DFT results

Formula  Space group  Case  Theory  Remark  Result
cubic Cs2FeO6Sr  Fm-3m  -  PET-OMat-S (machine-learned potential)  not the ground state  wavenumber of the lowest-lying optical phonon at the Brillouin zone centre (negative if imaginary) 84.25 cm⁻¹
NaSbSe2  R-3m  -  DFT (PBEsol)  -  wavenumber of the lowest-lying optical phonon at the Brillouin zone centre (negative if imaginary) 77.54 cm⁻¹; κ_L along the c axis at 300 K 1.080 W/(m K); mean κ_lat of the monoisotopic crystal at T = 300 K 1.517 W/(m K)
monoclinic AuInTe4  C2/m  -  DFT (r2SCAN)  -  wavenumber of the lowest-lying optical phonon at the Brillouin zone centre (negative if imaginary) -32.78 cm⁻¹
tetragonal CuV  P4/mmm  -  PET-OMat-S (machine-learned potential)  -  wavenumber of the lowest-lying optical phonon at the Brillouin zone centre (negative if imaginary) 182.8 cm⁻¹
triclinic BaCaGe4O10  P1  -  DFT (r2SCAN)  -  wavenumber of the lowest-lying optical phonon at the Brillouin zone centre (negative if imaginary) 75.84 cm⁻¹; orientationally averaged electronic relative permittivity ε_r,∞ 3.680; directionally averaged long-wavelength refractive index 1.918
rhombohedral In2Ni3Se2  R-3m  -2.25% biaxial strain in (11-20), no Poisson relaxation  DFT (PBEsol)  -  wavenumber of the lowest-lying optical phonon at the Brillouin zone centre (negative if imaginary) 88.18 cm⁻¹
trigonal C5HfNb2Si2  P3m1  -  DFT (PBEsol)  -  wavenumber of the lowest-lying optical phonon at the Brillouin zone centre (negative if imaginary) 36.90 cm⁻¹
Ti4Ru3Al  P4/mmm  -  PET-OMAD-S (machine-learned potential)  -  wavenumber of the lowest-lying optical phonon at the Brillouin zone centre (negative if imaginary) 89.27 cm⁻¹
Ag2Cu2TiSe4  I-42m  on the lattice of Ag2Cu2TiS4  hybrid DFT (HSE06)  -  wavenumber of the lowest-lying optical phonon at the Brillouin zone centre (negative if imaginary) 26.47 cm⁻¹
rhombohedral I2KTl  R3m  uniaxial ε_[11-20] = +4.5%, ε_⊥ = 0  SG4  -  wavenumber of the lowest-lying optical phonon at the Brillouin zone centre (negative if imaginary) 33.34 cm⁻¹; orientationally averaged electronic relative permittivity ε_r,∞ 3.918; directionally averaged long-wavelength refractive index 1.980
rhombohedral GeSb2Te4  R3m  [1-100]–[0001] shear strain: +2.25%  DFT-LDA  -  wavenumber of the lowest-lying optical phonon at the Brillouin zone centre (negative if imaginary) 38.31 cm⁻¹
tetragonal AlAsIn2Sb2  I-4m2  -  DFT (r2SCAN)  -  wavenumber of the lowest-lying optical phonon at the Brillouin zone centre (negative if imaginary) 49.82 cm⁻¹; direction-averaged lattice contribution to the thermal conductivity at 300 K 15.56 W/(m K); phonon thermal conductivity perpendicular to the c-axis at 300 K 17.18 W/(m K); mean κ_lat of the monoisotopic crystal at T = 300 K 15.66 W/(m K)